detailed balance with unit sticking on optB88-vdW//rev-vdW-DF2 predicts that BCl3/Rh(111) (remark: the same calculation in rev-vdW-DF2 missed its lab check on binding energies) has a base-10 logarithm of the desorption rate constant in s⁻¹ at 200 °C of 1.9, a base-10 logarithm of the desorption rate constant in s⁻¹ at 300 °C of 4.4 and a base-10 logarithm of the desorption rate constant in s⁻¹ at 400 °C of 6.1.

DFT-LDA predicts that oxygen-deficient antipolar Pbca Hf0.5Zr0.5O2 with cation fractions of 3.12% Al and 3.12% Y compensated by vacancies at 1.56% of the oxygen positions (stress-free, one quasi-random Hf15Zr15AlYO63 cell) (remark: not checked against measurements) has a shortest axis of the pseudocubic unit cell of 4.971 Å, a length of the middle pseudocubic axis of 5.023 Å and a maximum pseudocubic lattice parameter of 5.185 Å.

transition-state theory on HSE06-D3(BJ)//r²SCAN+rVV10 predicts that the reaction [C4H10O3P]H* + HfCp(NMe2)3 → [C4H10O3P]Hf(C5H5)(NMe2)2* + HNMe2 (HfCp(NMe2)3 = (cyclopentadienyl)tris(dimethylamido)hafnium) at a full inhibitor layer of butylphosphonic acid (bound by BuPO3H2 + OH* → PC4H10O3* + H2O; 3.3 per nm²) on amorphous HfO2 with 6.7 OH per 100 Å² of surface (1.19 nm² cell, gas at 10 Pa) (remark: not checked against measurements; from a constrained structure, not a true saddle; one patch of a glass that a learned potential made; the top may be a constrained point on the way into the layer; with estimated vibrations) has a base-10 logarithm of the per-site net rate in s⁻¹ at 150 °C, assuming no competing reactions of 0.3, a base-10 logarithm of the per-site net rate in s⁻¹ at 250 °C, assuming no competing reactions of -1.2 and a base-10 logarithm of the per-site net rate in s⁻¹ at 350 °C, assuming no competing reactions of -2.1.

rev-vdW-DF2 predicts that splitting of chemisorbed AlClF into adsorbed AlCl and a fluorine adatom on Al-terminated Al3Ta(110) (remark: this method missed its lab check) has a transition-state energy relative to the adsorbed reactant of 0.66 eV.

DFT (PBEsol) predicts that polar orthorhombic (Pca21) HfO2 with Mn on 6.25% of the cation sites and compensating vacancies on 3.12% of the O sites (stress-free, one quasi-random Hf30Mn2O62 cell, single domain, axis 1 the long one and 3 along the polarization as counted from fluorite) (remark: not checked against measurements) has a piezoelectric tensor component e33 of -1.15 C/m2, a piezoelectric tensor component e31 of -1.38 C/m2, a piezoelectric tensor component e32 of -1.36 C/m2, a piezoelectric tensor component e15 of -0.20 C/m2 and a piezoelectric tensor component e24 of 0.56 C/m2.

r²SCAN on r²SCAN+rVV10 geometries gives reacted trisilylamine (split into H7NSi3 (on Ni and Si), H (on Si) and H (on Ni)) on bare NiSi(010), in the setting Pnma, whose b is the shortest axis (coverage 0.89 per nm²) (remark: the thin slab distorts; the surface is metastable, as it has a lower form; other products may be lower) a work function of the adsorbate-covered surface of 4.37 eV.

ωB97M-V//ωB97X-D3(BJ) gives the gas-phase dissociative ionization e⁻ + BMe3(PH3) → BMe3⁺ + PH3 + 2 e⁻ (remark: not checked against measurements) a thermochemical threshold at 0 K of 9.77 eV.

DFT (PBEsol) predicts that Mo self-diffusion in bulk bcc Mo (remark: the same calculation in r2SCAN missed its lab check) has an E_f(V_Mo) of 2.98 eV and an E^f_SIA (Mo) of 7.82 eV.

PBE0-D3(BJ) gives the gas-phase reaction SiCl3OCH(CH3)2 → SiCl3OC(CH3)2 + H (remark: not checked against measurements) a ΔH_rxn at 298 K of 380.6 kJ/mol and an entropy of reaction at 298 K and 1 bar of 126 J/(mol K).

LAK on r²SCAN geometries predicts that an In atom (neighbours O at 2.08, 2.12, 2.14, 2.14 and 2.20 Å; nearest metal Zn at 3.24 Å; 4.13 Å from the defect) at interstitial H (charge 0; as H on metal; nearest metals Zn at 1.7 Å, Zn at 1.7 Å, Ga at 2.5 Å, Zn at 2.9 Å and In at 3.4 Å) in In-Ga-Zn oxide (amorphous, 1:3:6 metal atomic ratio) (remark: a learned potential made the glass; the structure isn't a minimum in HSE06; this form is never the stable one in HSE06) has an integrated s spin density within the atom's PAW sphere of -0.001 electrons, an on-site p spin magnetisation within the PAW radius of 0.001 electrons and a spin-up minus spin-down d occupation in the atom's PAW sphere of 0.001 electrons.

PBEsol ΔSCF on r²SCAN+rVV10 geometries gives an Al atom (in C3H10AlN; bonded to H and N, and to Co and Si of the surface) of reacted AlH3(NMe3) (split into C3H11AlN (on Co and Si) and H (on Co)) on bare CoSi2(111), ending in a Si-Co-Si trilayer (coverage 0.91 per nm²) (remark: not checked against measurements; other products may be lower) a core-level Al 2p3/2 binding-energy shift (relative to Al bonded to 3 H and N in gaseous AlH3(NMe3), after adding the adsorbate-free surface's work function) of 0.03 eV.

r²SCAN+rVV10 gives Ca-doped BaZrO3 perovskite (1 Ca replacing Ba per 8 f.u.) (stress-free, space group Pm) (remark: not checked against measurements) an effective CN of Ca atoms of 6.1, a largest Ca displacement magnitude u_max from ideal positions of 0.52 Å, a mean bond distance around Zr of 2.099 Å, a min. Zr bond length of 2.070 Å, an effective CN of Zr atoms of 6 and a largest Zr displacement magnitude u_max from ideal positions of 0.06 Å.